DFT results

An O atom (neighbours Ga at 1.91 Å (which has 5 O), Zn at 2.00 Å (4 O), In at 2.08 Å (5 O), Zn at 2.27 Å (5 O)) in a-In–Ga–Zn–O with cation ratio In:Ga:Zn = 1:2:1 (quenched structure 3, no defects, broadening of 1 eV, energy axis shifted so the ZnO peak matches experiment) was studied in r²SCAN with a full core hole (remark: not checked against measurements; a learned potential made the glass), where its O K-edge peak absorption cross section (single peak) equals 1.30 Mb.